DFT results

r2SCAN gives NbNi2Si2 (I4/mmm, No. 139) a volume of 12.8 Å³ per atom.
r²SCAN0 predicts that Cd3Se2Te (P3m1, No. 156) has a calculated band gap of 1.90 eV.
optB88-vdW gives WGe2 (I4/mmm) (+1% uniaxial strain along [110], other dimensions held) (remark: without LO-TO splitting) a highest zone-center phonon of 248 cm⁻¹.
HSE06 predicts that Sc4ZrZn (P4/mmm, No. 123) has a calculated band gap of 0.00 eV.
LDA gives LaCo2SbAs (Fmm2, No. 42) a calculated band gap of 0.00 eV.
PBEsol gives CaSO2 (Aea2, No. 41) a transverse speed of sound in a polycrystal of 2.476 km/s and an elastic Debye temperature of 345.7 K.
HSE06 predicts that LiVCoAl (F-43m, No. 216) (+2.4% biaxial strain in the (001) plane, other dimensions held) has a lowest optical phonon at the zone centre (negative if imaginary) of 198.3 cm⁻¹.
PET-OMat-S (machine-learned potential) gives MoCoRh5Ga (Pmmm, No. 47) a formation energy of -0.26 eV per atom.
PET-OMat-S (machine-learned potential) predicts that RuMoCN (Amm2, No. 38) has a formation energy of 0.12 eV per atom.
PBEsol predicts that Cd3N2 (C2/m, No. 12) has a formation energy of 0.54 eV per atom. In the lab, Cd3N2 (Sc2O3 type, Ia-3) shows a formation enthalpy of 38.6 kcal/mol, or 0.335 eV/atom (298 K).
HSE06 gives IrAlCu6 (P4/mmm, No. 123) a calculated band gap of 0.00 eV.
TPSS gives Rb2AuF (R-3m, No. 166) a hole mass (harmonic mean over directions) of 1.976 m_e.